Computed values

According to hybrid DFT (HSE06), Mg on In's site next to a vacancy of In in bixbyite In2O3 (space group Ia-3) (on the In site with 6 O neighbours at a mean 2.18 Å and the In site with 6 O neighbours at a mean 2.19 Å, net spin 2 μB at charge 0 and 1 μB at charge -1) (remark: the carrier changes its orbital on the way; one vibration describes it poorly; from an extrapolated curve; such barriers missed their lab check, and real ones can be far lower) has an activation barrier for capture of an electron at charge 0, Marcus model of 0.05 eV.
According to hybrid DFT (HSE06), Se on Si's site next to Sn on Si's site in diamond cubic Si (space group Fd-3m) (net spin 1 μB at charge +1 and 0 μB at charge 0) (remark: such barriers missed their lab check, and real ones can be far lower) has an activation barrier for capture of an electron at charge +1, Marcus model of 0.42 eV.
At the DFT (r2SCAN) level, a P substitutional on Si (P<sub>Si</sub>) in zircon-type ZrSiO<sub>4</sub> (net spin 1 μB at charge -2 and 0 μB at charge -3, in a metastable form at charge -3) (remark: one charge is never the lowest (negative U); one charge would lose its carrier to a band; from an extrapolated curve; such barriers missed their lab check, and real ones can be far lower) shows an activation barrier for capture of an electron at charge -2, Marcus model of 0.31 eV.
At the DFT (r2SCAN) level, a Cl substitutional on C next to a vanadium substitutional on Si in 4H-SiC (space group P6<sub>3</sub>mc, No. 186) (on the quasi-cubic site of C and the quasi-cubic site of Si, net spin 1 μB at charge +3 and 2 μB at charge +2) (remark: such barriers missed their lab check, and real ones can be far lower) shows an activation barrier for capture of an electron at charge +3, Marcus model of 1.75 eV, an E<sub>b</sub>,p (classical, CC diagram, q = +2 before capture) of 0.00 eV and a Marcus-theory energy barrier to hole capture, initial charge +2 of 0.00 eV.